formula, symmetry, system, method, remark, result
Na2ZnSiS2Se2, No. 42, "+2.4% equibiaxial strain in (010), other strain components zero", r²SCAN, without LO-TO splitting, highest phonon wavenumber at q = 0 (without LO–TO splitting) 470 cm⁻¹
ordered In0.25Ga0.5Al0.25Sb0.5As0.5, No. 8, uniaxial strain ε = -2% along [001], SevenNet-0 (machine-learned potential), -, strain energy per atom 1.826 meV/atom; uniaxial stress (tension positive) -1.020 GPa
delafossite PdCoO2, No. 166, "(10-10) biaxial strain, ε = +0.8%", optB88-vdW, -, density of states within about 0.2 eV of the Fermi energy 0.197 states/eV per atom; mean Fermi velocity ⟨v_F⟩ 4.465 10⁵ m/s; strain energy per atom 1.841 meV/atom; mean in-plane stress (negative in compression) 3.482 GPa
titanium rhodium boride Ti2Rh6B, No. 225, -, GGA-PBEsol, -, electron-phonon resistivity at 300 K 16.1 μΩ cm
Au5Cu, P-3m1, -, r2SCAN+SOC, -, density of states within about 0.2 eV of the Fermi energy 0.289 states/eV per atom
ZrWSe2Te2, No. 187, -, GGA-PBEsol, -, computed electronic band gap 0.00 eV
Ba2LuPO6, No. 225, -, HISS+SOC, -, computed electronic band gap 7.17 eV
calcium palladium aluminum silicide CaPdAlSi2, No. 119, -, GGA-PBEsol, without LO-TO splitting, highest phonon wavenumber at q = 0 (without LO–TO splitting) 453 cm⁻¹
MoRh2Zn, P4/mmm, -, r2SCAN+SOC, -, computed electronic band gap 0.00 eV
Cu3PTe4, No. 215, -, r2SCAN+SOC, -, E_f -0.01 eV atom⁻¹
radium barium oxide Ra3BaO4, No. 65, -, r2SCAN+D4, -, computed electronic band gap 2.20 eV
Rh2ZnAl intermetallic, No. 123, -, r²SCAN, -, density of states within about 0.2 eV of the Fermi energy 0.261 states/eV per atom; mean Fermi velocity ⟨v_F⟩ 7.711 10⁵ m/s; Drude plasma energy ħω_p averaged over directions 6.032 eV; ab-plane unscreened plasma frequency 6.181 eV; Drude plasma frequency for light polarized along c 5.722 eV; orientation-averaged ρλ product 11.70 10⁻¹⁶ Ω m²
Cd2OSe, Pnma, -, r2SCAN+rVV10, -, cell volume per atom 19.9 Å³/atom
ordered CdGeP1.5Sb0.5, No. 5, -, r²SCAN, -, effective mass of electrons 0.07 m₀
MgBeSn2P2As2, No. 1, "(001) biaxial strain, ε = +3%", HSE, without LO-TO splitting, highest phonon wavenumber at q = 0 (without LO–TO splitting) 496 cm⁻¹
lithium zinc scandium selenide LiZn2ScSe4, No. 121, -, HISS, -, cell volume per atom 24.3 Å³/atom